Calculated properties

* MnCoPtNi (Pmmm, no. 47), biaxially strained by -0.75% in the (001) plane: r²SCAN (remark: without LO-TO splitting) highest-frequency Γ mode without LO–TO splitting 273 cm^-1
* Ca2Pt3Ag (R-3m, no. 166): PET-OMAD-S (machine-learned potential) (remark: without LO-TO splitting) highest-frequency Γ mode without LO–TO splitting 241 cm^-1
* Sr2PdPtH8 (C2/m, no. 12): GGA-PBEsol (remark: without LO-TO splitting) highest-frequency Γ mode without LO–TO splitting 2088 cm^-1
* Sn3GeS2Se6 (P3m1, no. 156): MACE-MPA-0+D3(BJ) (machine-learned potential) (remark: without LO-TO splitting) highest-frequency Γ mode without LO–TO splitting 313 cm^-1
* Sc2TaNbGe2 (P-4m2): GGA-PBEsol (remark: without LO-TO splitting) highest-frequency Γ mode without LO–TO splitting 252 cm^-1
* Sc3CoIn2 (P4/mmm, no. 123), biaxially strained by -2.4% in the (110) plane: PET-OMat-S (machine-learned potential) (remark: without LO-TO splitting) highest-frequency Γ mode without LO–TO splitting 279 cm^-1
* CaSc2Pd3 (P4/mmm, no. 123), constrained to the CaSc2Ni3 lattice: r²SCAN (remark: without LO-TO splitting) highest-frequency Γ mode without LO–TO splitting 283 cm^-1
* SrMg4Sc (F-43m), +2.4% uniaxial strain along [110], other dimensions held: HSE (remark: without LO-TO splitting) highest-frequency Γ mode without LO–TO splitting 308 cm^-1
* Sr2BiH2 (I4/mmm, no. 139): GGA-PBEsol (remark: without LO-TO splitting) highest-frequency Γ mode without LO–TO splitting 916 cm^-1
* Bi3SbS3Te3 (Pm, no. 6), -0.8% strain applied along the [010] axis: SevenNet-0+D3(BJ) (machine-learned potential) (remark: without LO-TO splitting) highest-frequency Γ mode without LO–TO splitting 212 cm^-1
* double perovskite MgLa2GeO6, +3% strain applied along the [11-20] axis: GGA-PBEsol (remark: without LO-TO splitting) highest-frequency Γ mode without LO–TO splitting 688 cm^-1
* LaY2O4I (P4/mmm, no. 123), constrained to the LaSb2O4I lattice: r²SCAN (remark: without LO-TO splitting) highest-frequency Γ mode without LO–TO splitting 552 cm^-1
* KCdClBr2 (P21/m, no. 11), constrained to the RbCdClBr2 lattice: r²SCAN+D3(BJ)-ATM (remark: without LO-TO splitting) highest-frequency Γ mode without LO–TO splitting 242 cm^-1
* IrAsO4 (I41md, no. 109): GGA-PBEsol (remark: without LO-TO splitting) highest-frequency Γ mode without LO–TO splitting 785 cm^-1
* SnGeSeTe (P4mm, no. 99): SOGGA11 (remark: without LO-TO splitting) highest-frequency Γ mode without LO–TO splitting 155 cm^-1
* Co2GaGe (Fm-3m, no. 225), biaxially strained by +1.5% in the (001) plane: r²SCAN (remark: without LO-TO splitting) highest-frequency Γ mode without LO–TO splitting 215 cm^-1